Ag2SnS2Te in Cmc2_1, no. 36, (1 0 0) slab, 12.3-Å-thick slab by r2SCAN -> γ_surf 0.19 J m-2
RbGeVCl6 in P312, no. 149, (11-20) slab, 6.5-Å-thick slab by MACE-MPA-0+D3(BJ) (machine-learned potential) -> γ_surf 0.18 J m-2
W3Mo in I4/mmm, no. 139, (1 0 0) slab, 8.9-Å-thick slab by EAM (force field) -> γ_surf 2.46 J m-2
Ru4GeSi3 in P4/mmm, no. 123, (1 1 0) slab, 6.2-Å-thick slab by r2SCAN -> γ_surf 1.64 J m-2
Sc3Pd2Zn in P4/mmm, (110) surface, 7.0 Å film by r2SCAN -> γ_surf 1.36 J m-2
KBaSb in F-43m, (110) surface, 11.5 Å film by LAK (remark: doubtful: it includes the strain energy of another functional's geometry) -> γ_surf 0.38 J m-2
La3Cu2 in I4/mmm, (101) surface, 3.6 Å film by r2SCAN -> γ_surf 1.00 J m-2
H2MnOCl2 in Pnma, no. 62, (1 0 0) slab, 8.9-Å-thick slab by HSE06 -> γ_surf 0.18 J m-2
CrRh3 in Pm-3m, no. 221, (1 1 1) slab, 6.5-Å-thick slab by r2SCAN+rVV10 -> γ_surf 2.55 J m-2
La2Pt3PdSn2 in P3m1, no. 156, (11-20) slab, 4.6-Å-thick slab by HSE06 (remark: doubtful: it includes the strain energy of another functional's geometry) -> γ_surf 1.01 J m-2
Cs2Te3 in Cmc21, (110) surface, 13.7 Å film by PET-OMat-S (machine-learned potential) -> γ_surf 0.10 J m-2
Cs2KRhCl6 in Fm-3m, no. 225, (1 1 0) slab, 11.2-Å-thick slab by r2SCAN -> γ_surf 0.24 J m-2
Na2AgPO4 in I-42m, no. 121, (1 0 0) slab, 12.1-Å-thick slab by BLYP (remark: doubtful: it includes the strain energy of another functional's geometry) -> γ_surf 0.75 J m-2
In5As2Sb3 in Imm2, no. 44, (0 1 0) slab, 11.2-Å-thick slab by HSE06 (remark: doubtful: it includes the strain energy of another functional's geometry) -> γ_surf 0.41 J m-2
HfRh2Al5 in I4/mmm, no. 139, (1 0 0) slab, 10.1-Å-thick slab by r2SCAN -> γ_surf 2.01 J m-2
Nb2Mo2CN3 in P2/m, no. 10, (1 1 0) slab, 7.6-Å-thick slab by r2SCAN -> γ_surf 2.44 J m-2
Ru2Co2CuAl5 in P4/mmm, no. 123, (1 0 1) slab, 11.6-Å-thick slab by HISS (remark: doubtful: it includes the strain energy of another functional's geometry) -> γ_surf 1.96 J m-2
uranium dibismuthide (UBi2) in P4/nmm, no. 129, (1 0 0) slab, 11.0-Å-thick slab by PBEsol+SOC (remark: not the ground state; doubtful: the cells may differ in a second way, such as a distortion that only some of them made, so their differences needn't come from the stated change) -> γ_surf 0.93 J m-2
BaAgInP2 in C2/m, no. 12, (1 0 0) slab, 12.9-Å-thick slab by MS-B86bl (remark: doubtful: it includes the strain energy of another functional's geometry) -> γ_surf 0.25 J m-2
BaPt2InSn in P2_1/m, no. 11, (0 1 0) slab, 4.7-Å-thick slab by r2SCAN+SOC (remark: doubtful: it includes the strain energy of another functional's geometry) -> γ_surf 0.73 J m-2
Fe5B2 in Cmmm, no. 65, (1 0 0) slab, 4.3-Å-thick slab by SevenNet-0 (machine-learned potential) -> γ_surf 2.71 J m-2
LiAg3Ru2O6 in C2/m, no. 12, (0 1 0) slab, 8.9-Å-thick slab by LDA (remark: doubtful: it includes the strain energy of another functional's geometry) -> γ_surf 1.71 J m-2
Ba2AuSi in R3m, no. 160, (11-20) slab, 8.9-Å-thick slab by BEEF-vdW (remark: doubtful: it includes the strain energy of another functional's geometry) -> γ_surf 0.48 J m-2
ScAlGe in P4/nmm, (100) surface, 15.4 Å film by LDA (remark: doubtful: it includes the strain energy of another functional's geometry) -> γ_surf 1.41 J m-2
CaPb4S5 in Immm, no. 71, (0 0 1) slab, 10.4-Å-thick slab by PBEsol -> γ_surf 0.62 J m-2
cesium fluoborate (CsBF4) in Pnma, no. 62, (0 0 1) slab, 11.5-Å-thick slab by r2SCAN -> γ_surf 0.12 J m-2
Zn6S5Te in C2, no. 5, (1 0 0) slab, 5.8-Å-thick slab by HSE06 -> γ_surf 0.48 J m-2
Ti2Nb3Ru5 in C2/m, no. 12, (1 0 0) slab, 6.5-Å-thick slab by r2SCAN -> γ_surf 2.57 J m-2
Mg5La2Sc in I4/mmm, no. 139, (1 0 0) slab, 12.5-Å-thick slab by MACE-MPA-0 (machine-learned potential) (remark: doubtful: the cell's symmetry or starting geometry may have kept it from a lower structure) -> γ_surf 0.72 J m-2
silver(I) permanganate (AgMnO4) in P2_1/c, no. 14, (0 1 0) slab, 8.3-Å-thick slab by r2SCAN -> γ_surf 0.27 J m-2
La4Ag3Cu in P4/mmm, (110) surface, 5.2 Å film by LDA (remark: doubtful: it includes the strain energy of another functional's geometry) -> γ_surf 0.92 J m-2
Hf4C2SbAs in P-6m2, no. 187, (11-20) slab, 8.4-Å-thick slab by PBEsol -> γ_surf 2.13 J m-2